First-principles data

HSE06 run on (100) NaO2Cl surface (C2/c), 11.6 Å film finished: CBM depth below vacuum = 1.58 eV
r2SCAN run on (11-20) ordered Hg0.5Mg0.5Te surface (R3m), 4.6 Å film finished: CBM depth below vacuum = 3.42 eV
HSE06 run on (11-20) ordered AlP0.4As0.4Sb0.2 surface (R3m), 8.0 Å film finished: CBM depth below vacuum = 4.09 eV
HSE06 run on IrSiTe (P21/c), (100) surface, 5.8 Å film finished: CBM depth below vacuum = 5.09 eV
HSE06 run on InCaBr3, (010) film, about 14 Å thick, with Ag for the outermost In finished: CBM depth below vacuum = 2.83 eV
optPBE-vdW run on Sr2MnTeO6 (I4/m), (100) surface, 11.2 Å film (remark: not the ground state) finished: CBM depth below vacuum = 4.70 eV
HISS run on TiRbSe2, (001) film, about 8 Å thick (on the ordered crystal's own axes) finished: CBM depth below vacuum = 3.38 eV
r2SCAN run on NaCdAs (F-43m), (110) surface, 13.8 Å film finished: CBM depth below vacuum = 3.31 eV